First-principles data

Task: estimate the HSE06 result for the As_S defect in Ag2Al2STe3 [No. 5] (1 in every 4 substituted).
Answer: substitution energy E_sub 1.99 eV

Q: What does PET-OMat-S (machine-learned potential) give for the Pt_Se defect (site 2 of 2) in 2H ε-GaSe (1 in every 16 substituted) (remark: doubtful: it includes the strain energy of another functional's geometry)?
A: The substitution energy E_sub is 1.74 eV.

Q: What does HSE06 give for the Hf_Sr defect in Sr2CoPdN [No. 123] (1 in every 12 substituted)?
A: The substitution energy E_sub is -0.27 eV.

Q: What does HSE06 give for the Sb_Ge defect in Y8CGe3Te4 [No. 166] (1 in every 6 substituted) (remark: doubtful: it includes the strain energy of another functional's geometry)?
A: The substitution energy E_sub is -0.70 eV.